With r²SCAN, we obtain for RuCoSi4 (space group R-3m) (at 10 gigapascals) (remark: doubtful: the average over energy may be far from the value at the Fermi level itself, and can even change the other way) a near-Fermi-level density of states (DOS, window half-width ≈ 0.2 eV) of 0.275 states/eV per atom.
With AM05, we obtain for Cr3C2N (space group P-62m) (+0.8% equibiaxial strain in (0001)) (remark: doubtful) a near-Fermi-level density of states (DOS, window half-width ≈ 0.2 eV) of 0.390 states/eV per atom, a strain energy Es of 2.346 meV atom⁻¹ and a mean in-plane normal stress in the tension-positive convention of 6.062 GPa.
Calculations on Ag (space group R-3m) with r²SCAN yield a near-Fermi-level density of states (DOS, window half-width ≈ 0.2 eV) of 0.269 states/eV per atom and a mean Fermi speed of 13.78 10⁵ m/s.
With GGA-PBEsol, we obtain for a 2D sheet of TaWTe4 (both in-plane lattice constants changed by -1%) a near-Fermi-level density of states (DOS, window half-width ≈ 0.2 eV) of 0.665 states/eV per atom, a strain energy Es of 2.321 meV atom⁻¹ and an average in-plane stress σ2D (+ tensile, − compressive) of -1.025 N/m.
With GGA-PBE, we obtain for TaWTiN3 (space group P-6) (remark: doubtful) a near-Fermi-level density of states (DOS, window half-width ≈ 0.2 eV) of 0.126 states/eV per atom.
With LAK, we obtain for PtCoAl2 (space group P4/mmm) a near-Fermi-level density of states (DOS, window half-width ≈ 0.2 eV) of 0.294 states/eV per atom, a mean Fermi speed of 7.627 10⁵ m/s, a spin polarisation of the electronic states near the Fermi level of 10.19 % and a highest spin moment of any atom of 1.153 μ_B.
With GGA-PBE, we obtain for MgAg2Al (space group Fm-3m) a near-Fermi-level density of states (DOS, window half-width ≈ 0.2 eV) of 0.208 states/eV per atom and a mean Fermi speed of 13.11 10⁵ m/s.
With PBE+D3(BJ), we obtain for CuIn2Bi2 (space group I4mm) a near-Fermi-level density of states (DOS, window half-width ≈ 0.2 eV) of 0.506 states/eV per atom.
Calculations on ordered AlP0.5As0.5 (space group R-3m) with revPBE yield a near-Fermi-level density of states (DOS, window half-width ≈ 0.2 eV) of 0.330 states/eV per atom and a mean Fermi speed of 6.995 10⁵ m/s.
Calculations on cubic VC (-0.8% equibiaxial strain in (001)) with GGA-PBE yield a near-Fermi-level density of states (DOS, window half-width ≈ 0.2 eV) of 0.563 states/eV per atom, a mean Fermi speed of 4.660 10⁵ m/s, a strain energy Es of 2.544 meV atom⁻¹ and a mean in-plane normal stress in the tension-positive convention of -6.022 GPa.
Calculations on HoFe2Sn2 (space group I4/mmm) with GGA-PBEsol yield a near-Fermi-level density of states (DOS, window half-width ≈ 0.2 eV) of 1.682 states/eV per atom, a spin polarisation of the electronic states near the Fermi level of -58.39 % and a highest spin moment of any atom of 3.607 μ_B.
Calculations on Ge2PdNiSi4 (space group Pm) (fixed Pt2PdNiSi4 cell) with GGA-PBEsol yield a near-Fermi-level density of states (DOS, window half-width ≈ 0.2 eV) of 0.435 states/eV per atom.
With WC, we obtain for NbW2Re (space group P4mm) a near-Fermi-level density of states (DOS, window half-width ≈ 0.2 eV) of 0.499 states/eV per atom.
With GGA-PBE, we obtain for HfVSiGe (space group Pmm2) (+1.2% equibiaxial strain in (001)) a near-Fermi-level density of states (DOS, window half-width ≈ 0.2 eV) of 0.593 states/eV per atom, a strain energy Es of 2.425 meV atom⁻¹ and a mean in-plane normal stress in the tension-positive convention of 2.357 GPa.
With BLYP, we obtain for hexagonal close-packed Sn (at 3 gigapascals) a near-Fermi-level density of states (DOS, window half-width ≈ 0.2 eV) of 0.560 states/eV per atom.
With LAK, we obtain for Ga3AlN2As2 (space group Cmm2) (fixed Ga3AlN2P2 cell) a near-Fermi-level density of states (DOS, window half-width ≈ 0.2 eV) of 0.071 states/eV per atom.
With GGA-PBEsol, we obtain for TiHf2TaSi4 (space group Pmmm) a near-Fermi-level density of states (DOS, window half-width ≈ 0.2 eV) of 0.530 states/eV per atom.
With GGA-PBE, we obtain for ZrNb3Si4 (space group Pm) a near-Fermi-level density of states (DOS, window half-width ≈ 0.2 eV) of 0.561 states/eV per atom.
With GGA-PBEsol, we obtain for Ta3Hf2MnSb2 (space group Pm) a near-Fermi-level density of states (DOS, window half-width ≈ 0.2 eV) of 0.721 states/eV per atom, a spin polarisation of the electronic states near the Fermi level of -15.64 % and a highest spin moment of any atom of 1.937 μ_B.
Calculations on MnFeCo (space group I4mm) with GGA-PBE (remark: doubtful) yield a near-Fermi-level density of states (DOS, window half-width ≈ 0.2 eV) of 1.503 states/eV per atom, a mean Fermi speed of 2.516 10⁵ m/s, a spin polarisation of the electronic states near the Fermi level of -28.11 % and a highest spin moment of any atom of 1.872 μ_B.
Calculations on TiNbGe2 (space group Cmmm) with GGA-PBE yield a near-Fermi-level density of states (DOS, window half-width ≈ 0.2 eV) of 0.564 states/eV per atom and a mean Fermi speed of 4.039 10⁵ m/s.
Calculations on B2 CoAl (space group Pm-3m) with revPBE yield a near-Fermi-level density of states (DOS, window half-width ≈ 0.2 eV) of 0.411 states/eV per atom, a mean Fermi speed of 3.173 10⁵ m/s and a highest spin moment of any atom of 0.000 μ_B.
Calculations on MoN (space group P63/mmc) (-1.6% equibiaxial strain in (0001)) with GGA-PBEsol yield a near-Fermi-level density of states (DOS, window half-width ≈ 0.2 eV) of 0.378 states/eV per atom, a strain energy Es of 11.96 meV atom⁻¹ and a mean in-plane normal stress in the tension-positive convention of -12.64 GPa.
Calculations on a 2D sheet of HfTeSe2 (fixed HfTeS2 cell) with GGA-PBE (remark: doubtful) yield a near-Fermi-level density of states (DOS, window half-width ≈ 0.2 eV) of 0.059 states/eV per atom.